[RPBE//rev-vdW-DF2] H loss from Si2H6* to give SiH3SiH2* and H* on the Si-terminated (111) facet of CoSi2 already carrying 5.4 Co adatoms per nm², A = 1.12 nm² (remark: no saddle was found on the path; a reactant or product has no intact minimum): energy of the proposed path's top above the separately adsorbed products = 0.68 eV, energy of the proposed path's top relative to the gas-phase reactant = -1.64 eV
[RPBE//rev-vdW-DF2] the reaction SiH4* → SiH3* + H* on Si-terminated NbSi2(10-12) precovered with 7.8 CH3O per nm², 1.53 nm² cell (remark: the surface itself rearranges; the layer rearranges into a higher form than its reference, and a lower one may exist; no saddle was found on the path): energy of the proposed path's top above the separately adsorbed products = 0.40 eV, energy of the proposed path's top relative to the gas-phase reactant = 1.30 eV